Calculations on Cs₂Pu₃O₆ in C2/m with DFT-r2SCAN yield a net spin moment with SOC of 13.55 μB per formula unit. Calculations on MnAuInTe₃ in Cmcm with r²SCAN+rVV10 yield a ΔHf of -0.3 eV atom⁻¹.